DFT-r2SCAN predicts that GaCo4Fe3 (space group #123) has a bulk modulus B_0 of 205 GPa. r²SCAN+rVV10 predicts that In2MoO6 (space group P42/mnm) has a bulk modulus B_0 of 195 GPa. DFT-r2SCAN predicts that Hf4SnC3 (space group P63/mmc) has a bulk modulus B_0 of 184 GPa. r²SCAN+U+rVV10 gives Ni2LaAsO6 (space group #1) a bulk modulus B_0 of 121 GPa. DFT-r2SCAN gives SrSi6N8 (space group #44) a bulk modulus B_0 of 162 GPa. DFT-r2SCAN gives TaTiKO5 (space group #62) a bulk modulus B_0 of 72 GPa. r²SCAN+rVV10 gives HgLi2SiO4 (space group #121) a bulk modulus B_0 of 92 GPa. DFT-r2SCAN predicts that GaCu2Te3 (space group #44) has a bulk modulus B_0 of 57 GPa. DFT-r2SCAN predicts that PbZrSc (space group #129) has a bulk modulus B_0 of 80 GPa. r²SCAN+rVV10 gives K6CdBr8 (space group Fm-3m) a bulk modulus B_0 of 16 GPa. DFT-r2SCAN gives Ti3ZnN (space group Pm-3m) a bulk modulus B_0 of 174 GPa. DFT-r2SCAN gives EuGaGe (space group P63/mmc) a bulk modulus B_0 of 56 GPa. r²SCAN+rVV10 predicts that DyNaS2 (space group #166) has a bulk modulus B_0 of 52 GPa. DFT-PBEsol gives Fe5Pt3 (space group Cmmm) a bulk modulus B_0 of 212 GPa. DFT-r2SCAN predicts that Mg3N2 (space group Ia-3) has a bulk modulus B_0 of 119 GPa. DFT-r2SCAN gives MnZrP (space group #62) a bulk modulus B_0 of 159 GPa.